Computed values

Task: estimate the CCSD(T)//ωB97X-D3(BJ) result for the GaH<sub>3</sub>⁻ + CO channel of dissociative attachment to GaH<sub>3</sub>(CO) in the gas phase (remark: not checked against measurements).
Answer: thermodynamic threshold energy at 0 K -0.01 eV

Task: estimate the PBE0-D3(BJ)//ωB97X-D3(BJ) result for dissociative electron attachment to gas-phase ZnF(NH<sub>2</sub>) forming NH<sub>2</sub>⁻ and ZnF (remark: not checked against measurements).
Answer: thermodynamic threshold energy at 0 K 2.85 eV

Task: estimate the r2SCAN-D4//ωB97X-D3(BJ) result for the gas-phase dissociative ionization e⁻ + BF3(OMe2) → BF2(OMe2)⁺ + F + 2 e⁻ (remark: not checked against measurements).
Answer: thermodynamic threshold energy at 0 K 12.35 eV

Q: What does r2SCAN-D4//ωB97X-D3(BJ) give for the gas-phase dissociative electron attachment e⁻ + Ge(OEt) → Ge + OEt⁻ (remark: not checked against measurements; an atom's spin-orbit lowering may be too small)?
A: The thermodynamic threshold energy at 0 K is 2.09 eV.

Task: estimate the B2GP-PLYP-D3(BJ)//ωB97X-D3(BJ) result for the gas-phase dissociative ionization e⁻ + TiCl2(NMe2) → TiCl(NMe2) + Cl⁺ + 2 e⁻ (remark: not checked against measurements).
Answer: thermodynamic threshold energy at 0 K 17.85 eV

Task: estimate the CCSD(T)//ωB97X-D3(BJ) result for the gas-phase DI channel e⁻ + CF3OCHF2 → 2e⁻ + CF3OCHF⁺ + F (parent molecule: difluoromethyl trifluoromethyl ether).
Answer: thermodynamic threshold energy at 0 K 13.15 eV

Q: What does ωB97M-V//ωB97X-D3(BJ) give for the gas-phase dissociative ionization e⁻ + borazine → H5B3N3⁺ (SMILES [B]1NBNBN1) + H + 2 e⁻ (remark: not checked against measurements)?
A: The thermodynamic threshold energy at 0 K is 11.21 eV.

Q: What does r2SCAN-D4//ωB97X-D3(BJ) give for the gas-phase ion-pair formation e⁻ + [MgBr2]2 → MgBr2⁺ + MgBr2⁻ + e⁻ (remark: not checked against measurements)?
A: The thermodynamic threshold energy at 0 K is 10.58 eV.

Q: What does CCSD(T)//ωB97X-D3(BJ) give for the gas-phase dissociative electron attachment e⁻ + TiH2F2 → TiHF2⁻ + H (remark: not checked against measurements)?
A: The thermodynamic threshold energy at 0 K is 1.37 eV.

Task: estimate the ωB97M-V//ωB97X-D3(BJ) result for the gas-phase dissociative ionization e⁻ + AlHMe2 → AlMe2⁺ + H + 2 e⁻ (remark: not checked against measurements).
Answer: thermodynamic threshold energy at 0 K 9.69 eV

Task: estimate the CCSD(T)//ωB97X-D3(BJ) result for the SO⁻ + OH channel of dissociative attachment to SO(OH) in the gas phase (remark: not checked against measurements).
Answer: thermodynamic threshold energy at 0 K 1.75 eV

Q: What does PBE0-D3(BJ)//ωB97X-D3(BJ) give for the gas-phase dissociative electron attachment e⁻ + SnMe3(OH) → SnMe2(OH) + CH3⁻ (remark: not checked against measurements)?
A: The thermodynamic threshold energy at 0 K is 2.90 eV.

Task: estimate the PBE0-D3(BJ)//ωB97X-D3(BJ) result for the gas-phase ion-pair formation e⁻ + MoF5(NHtBu) → MoF5⁻ + NHtBu⁺ (rearranged) + e⁻ (remark: not checked against measurements).
Answer: thermodynamic threshold energy at 0 K 3.87 eV

Q: What does ωB97M-V//ωB97X-D3(BJ) give for the gas-phase DEA reaction SnH<sub>2</sub>(NH<sub>2</sub>)<sub>2</sub> + e⁻ → SnH(NH<sub>2</sub>)<sub>2</sub> + H⁻ (remark: not checked against measurements)?
A: The thermodynamic threshold energy at 0 K is 2.28 eV.

Task: estimate the r2SCAN-D4//ωB97X-D3(BJ) result for the gas-phase dissociative ionization e⁻ + SiMe4 → SiMe3 + CH3⁺ + 2 e⁻ (remark: not checked against measurements).
Answer: thermodynamic threshold energy at 0 K 13.77 eV

Task: estimate the r2SCAN-D4//ωB97X-D3(BJ) result for the gas-phase dissociative electron attachment e⁻ + GeHEt3 → GeHEt2⁻ + C2H5 (remark: not checked against measurements).
Answer: thermodynamic threshold energy at 0 K 1.66 eV

Q: What does ωB97M-V//ωB97X-D3(BJ) give for the gas-phase dissociative ionization e⁻ + Al(OiPr)2 → Al(OiPr) + OiPr⁺ (rearranged) + 2 e⁻ (remark: not checked against measurements; unsure, as CCSD(T) disagrees)?
A: The thermodynamic threshold energy at 0 K is 8.14 eV.

Q: What does r2SCAN-D4//ωB97X-D3(BJ) give for the gas-phase dissociative electron attachment e⁻ + Ga(MeCp)Me2 → GaMe2⁻ + MeCp (remark: not checked against measurements)?
A: The thermodynamic threshold energy at 0 K is 1.87 eV.

Q: What does PBE0-D3(BJ)//ωB97X-D3(BJ) give for the gas-phase ion-pair formation e⁻ + GeMe3(OiPr) → GeMe2(OiPr)⁺ + CH3⁻ + e⁻ (remark: not checked against measurements)?
A: The thermodynamic threshold energy at 0 K is 9.55 eV.

Task: estimate the B2GP-PLYP-D3(BJ)//ωB97X-D3(BJ) result for the gas-phase dissociative ionization e⁻ + COCl2 → ClCO⁺ + Cl + 2 e⁻ (remark: not checked against measurements).
Answer: thermodynamic threshold energy at 0 K 11.47 eV

Task: estimate the r2SCAN-D4//ωB97X-D3(BJ) result for the gas-phase DI channel e⁻ + LuCl<sub>2</sub> → 2e⁻ + LuCl⁺ + Cl (remark: not checked against measurements).
Answer: thermodynamic threshold energy at 0 K 11.68 eV

Task: estimate the r2SCAN-D4//ωB97X-D3(BJ) result for the gas-phase ion-pair formation e⁻ + InMe2(vinyl) → InMe(vinyl)⁺ + CH3⁻ + e⁻ (remark: not checked against measurements).
Answer: thermodynamic threshold energy at 0 K 8.53 eV

Task: estimate the PBE0-D3(BJ)//ωB97X-D3(BJ) result for the gas-phase ion-pair formation e⁻ + SiMe3(acac) → SiMe3⁺ + acac⁻ + e⁻ (acac: acetylacetonato) (remark: not checked against measurements).
Answer: thermodynamic threshold energy at 0 K 7.57 eV

Q: What does B2GP-PLYP-D3(BJ)//ωB97X-D3(BJ) give for the gas-phase dissociative ionization e⁻ + InHMeCl → InHCl + CH3⁺ + 2 e⁻ (remark: not checked against measurements)?
A: The thermodynamic threshold energy at 0 K is 12.41 eV.